## HgZn4S3Se2 [R3m]
r²SCAN results
volumetric mass density: 5.418 g/cm^3
mean nearest-neighbour (NN) spacing: 2.385 Å
lattice parameter along the a axis: 3.932 Å
c-axis length: 49.17 Å
mean distance d_avg of the 4 nearest atoms from the Hg site: 2.589 Å

## SnHf2SiO8 [Cmmm]
r²SCAN results
volumetric mass density: 7.823 g/cm^3
mean nearest-neighbour (NN) spacing: 1.911 Å
lattice parameter along the a axis: 6.568 Å
unit-cell parameter b: 6.617 Å
c-axis length: 6.172 Å
mean distance d_avg of the 6 nearest atoms from the Hf site: 2.072 Å